First-principles data

Compound & Space group & Case & Functional & Remark & Result \\
\hline
4H-SiC & P6$_3$mc & (Be$_{Si}$ + Mg$_{Si}$) complex, 4H polytype, charge -1, spin 1/2, on the hexagonal site of Si and the hexagonal site of Si, about C1 symmetry, nucleus: Si with 4 C at 1.84 to 1.91 Å, 1.87 Å from the atom with the most spin & DFT-HSE06 & may be spin-contaminated & integrated spin magnetization in the atom's Voronoi volume 0.004 electrons; net s-electron spin within the atom's projector augmented-wave sphere -0.004 electrons; l = 1 component of the spin population in the atom's PAW sphere -0.004 electrons; d-projected spin magnetization within the atom's PAW sphere 0.010 electrons \\
m-HfO$_2$ & - & (La$_{Hf}$ + Cu$_{i}$) complex, charge +1, spin 1/2, about C1 symmetry, nucleus: Hf with 7 O at 2.05 to 2.23 Å and 1 Cu at 2.56 Å, 2.56 Å from the atom with the most spin & DD-PBE0 on HSE06 geometries & - & integrated spin magnetization in the atom's Voronoi volume -0.006 electrons \\